Calculated properties

When MnRh$_{3}$ in Pm$\bar{3}$m is calculated with r2SCAN+rVV10, the largest atomic moment is 3.67 μB, the magnetisation is 0.00 T, the size of the spin polarisation at Fermi level is 0.00 % and the lead of parallel spins over the best other order is -129 meV per magnetic atom.
When Ba$_{2}$Nd$_{2}$Fe$_{4}$O$_{11}$ in Cmmm is calculated with DFT-HSE06 (remark: 4f moments left out), the largest atomic moment is 3.88 μB, the magnetisation is 0.00 T and the lead of parallel spins over the best other order is -266 meV per magnetic atom.
When Y5Pd2Te2 in Cmce is calculated with DFT-r2SCAN (remark: the magnetic order is undecided), the largest atomic moment is 0.07 μB, the magnetisation is 0.02 T and the size of the spin polarisation at Fermi level is 2 %.
When LaGd$_{15}$Cu$_{16}$O$_{48}$ in R32 is calculated with DFT-HSE06 (remark: the magnetic order is undecided), the largest atomic moment is 6.87 μB and the magnetisation is 0.09 T.
When CuFe2V3O12 in P-1 is calculated with r2SCAN+U, the largest atomic moment is 3.94 μB, the magnetisation is 0.00 T and the lead of parallel spins over the best other order is -11 meV per magnetic atom.
We ran DFT-r2SCAN on MnCo$_{7}$ in Fm$\bar{3}$m and found that its largest atomic moment is 3.31 μB, its magnetisation is 2.07 T, its size of the spin polarisation at Fermi level is 57 % and its lead of parallel spins over the best other order is 123 meV per magnetic atom.
We ran r2SCAN+rVV10 on La$_{5}$Sn$_{2}$Ge in Pbam (remark: the magnetic order is undecided) and found that its largest atomic moment is 0.36 μB, its magnetisation is 0.12 T and its size of the spin polarisation at Fermi level is 40 %.
We ran r2SCAN+rVV10 on ZrCoGa in P$\bar{6}$2m (remark: the magnetic order is undecided) and found that its largest atomic moment is 0.95 μB, its magnetisation is 0.07 T, its size of the spin polarisation at Fermi level is 7 % and its lead of parallel spins over the best other order is -26 meV per magnetic atom.